[r²SCAN + spin-orbit coupling] SrCoZn (Imma): Zn orbital magnetic moment (spin quantization axis along b) = -0.004 μB, strontium orbital moment m_orb for S ∥ c = -0.002 μB, cobalt orbital moment m_orb for S ∥ c = 0.082 μB, zinc orbital moment m_orb for S ∥ c = 0.000 μB
[DFT (r2SCAN)] Zr2IrAl3 (R-3m): modulus of the iridium nuclear quadrupole coupling e²Qq/h = 272 MHz, highest-frequency Ir NQR line = 136 MHz